Simulation summary

crystal & space group & system & theory & remark & result \\
\hline
K$_{2}$AgYBr$_{6}$ & No. 14 & element: Ag, temperature: 600, vacancies: 0 & PET-MAD, by classical dynamics & an upper limit & log10 of Ag's tracer diffusion coefficient (or its upper limit) at 600 K in the perfect crystal, in dynamics under a universal potential -7.68 cm²/s; log10 of Ag's ionic conductivity (or its upper limit) at 600 K in the perfect crystal, in dynamics under a universal potential -3.73 S/cm \\
Cs$_{2}$Ag$_{2}$SnS$_{4}$ & No. 132 & element: Ag, temperature: 600, vacancies: 0 & PET-MAD, by classical dynamics & - & log10 of Ag's tracer diffusion coefficient (or its upper limit) at 600 K in the perfect crystal, in dynamics under a universal potential -5.15 cm²/s; log10 of Ag's ionic conductivity (or its upper limit) at 600 K in the perfect crystal, in dynamics under a universal potential -0.43 S/cm; activation energy of Ag's diffusion in the perfect crystal, in dynamics under a universal potential 0.07 eV \\